Computed values

zavaritskite (BiOF) (P4/nmm), compare: structure by BEEF-vdW against the same structure -> BEEF-vdW energy relative to the lower-energy structure reported in its trial 9 meV per atom